crystal & case & method & result \\
\hline
the reactant complex of the gas-phase protolysis InF3 + CH3CH(CH3)OH → In(CH3CH(CH3)O)F2 + HF & singlet & ωB97X-D3(BJ) & H-F distance (bond that the reaction forms) 2.72 Å; H-F Mayer bond order (bond that the reaction forms) 0.00 \\
pre-reactive complex for the protonolysis reaction AlFI2 + HI → AlI3 + HF in the gas phase & spin singlet & ωB97X-D3(BJ) & H-F distance (bond that the reaction forms) 3.68 Å; H-F Mayer bond order (bond that the reaction forms) 0.00 \\
pre-reactive complex for the protonolysis reaction NbF5 + PH3 → Nb(PH2)F4 + HF in the gas phase & spin singlet & ωB97X-D3(BJ) & H-F distance (bond that the reaction forms) 3.21 Å; H-F Mayer bond order (bond that the reaction forms) 0.00 \\
pre-reactive complex of the gas-phase protonolysis reaction WOF4 + HN(CH3)2 -> WO(N(CH3)2)F3 + HF & spin singlet & ωB97X-D3(BJ) & H-F distance (bond that the reaction forms) 2.53 Å; H-F Mayer bond order (bond that the reaction forms) 0.00 \\
pre-reactive complex for the protonolysis reaction Zr(OH)2F2 + H2O → Zr(OH)3F + HF in the gas phase & spin singlet & ωB97X-D3(BJ) & H-F distance (bond that the reaction forms) 2.49 Å; H-F Mayer bond order (bond that the reaction forms) 0.00 \\
gas-phase TS for protolytic formation of WOF2I2 from WOF3I and HI with release of HF & singlet pathway & ωB97X-D3(BJ) & H-F distance (forming bond) 1.19 Å; H-F Mayer bond order (forming bond) 0.40 \\
pre-reactive complex for the protonolysis reaction Ga(OH)F2 + H2O → Ga(OH)2F + HF in the gas phase & spin singlet & ωB97X-D3(BJ) & H-F distance (bond that the reaction forms) 2.53 Å; H-F Mayer bond order (bond that the reaction forms) 0.00 \\
the transition state of the gas-phase protolysis Rh(NH2)2F4 + NH3 → Rh(NH2)3F3 + HF & quartet path & ωB97X-D3(BJ) & H-F distance (forming bond) 0.98 Å; H-F Mayer bond order (forming bond) 0.82 \\
product complex (PC) for RuF5 + H2O2 → Ru(OOH)F4 + HF (protolysis, gas phase) & 2S + 1 = 4 & ωB97X-D3(BJ) & H-F distance (bond that the reaction forms) 0.96 Å; H-F Mayer bond order (bond that the reaction forms) 0.85 \\
gas-phase TS for protolytic formation of Hf(PH2)F3 from HfF4 and PH3 with release of HF & singlet pathway & ωB97X-D3(BJ) & H-F distance (forming bond) 1.09 Å; H-F Mayer bond order (forming bond) 0.55 \\
the gas-phase protolysis Mo(CH3O)2F4 + CH3OH → Mo(CH3O)3F3 + HF & - & ωB97X-D3(BJ) & H-F distance (new bond in the second product) 0.93 Å; H-F Mayer bond order (new bond in the second product) 0.97 \\
TS for gas-phase protolytic ligand exchange between PtF6 and (CH3)3CNH2 forming Pt((CH3)3CNH)F5 with release of HF & along the triplet reaction coordinate & ωB97X-D3(BJ) & H-F distance (forming bond) 0.97 Å; H-F Mayer bond order (forming bond) 0.84 \\
pre-reactive complex for the protonolysis reaction Nb(OH)3F2 + H2O → Nb(OH)4F + HF in the gas phase & spin singlet & ωB97X-D3(BJ) & H-F distance (bond that the reaction forms) 2.20 Å; H-F Mayer bond order (bond that the reaction forms) 0.00 \\
gas-phase TS for protolytic formation of WBrF5 from WF6 and HBr with release of HF & singlet pathway & ωB97X-D3(BJ) & H-F distance (forming bond) 1.27 Å; H-F Mayer bond order (forming bond) 0.30 \\
gas-phase TS for protolytic formation of SiH2F2 from SiHF3 and H2 with release of HF & singlet pathway & ωB97X-D3(BJ) & H-F distance (forming bond) 1.19 Å; H-F Mayer bond order (forming bond) 0.38 \\